Simulation summary

Calculations on heavily doped InGaZnO4 (R3m) in which 1.4×10²¹ rhenium atoms per cm³ replace 11.1% of the zinc atoms (Ga/Zn layered crystal (distinct Ga and Zn layers), neutral dopant superlattice, pristine r2SCAN lattice constants, dopant site symmetry 1, without spin-orbit coupling) with HSE06 on r2SCAN geometries (remark: not checked against measurements; another form is close in energy, and other methods may prefer it) yield a computed mean energy of the third-lowest majority-spin impurity band in the gap above the valence band edge of 2.38 eV, a computed bottom of the third-lowest majority-spin impurity band in the gap (above the valence band edge) of 2.21 eV, a computed top of the third-lowest majority-spin impurity band in the gap (above the valence band edge) of 2.50 eV, an occupancy of the third-lowest majority-spin impurity band within the band gap of 100 %, a share on Re of the third-lowest majority-spin impurity band in the gap of 62 % and a share on Re's neighbors of the third-lowest majority-spin impurity band in the gap of 25 %.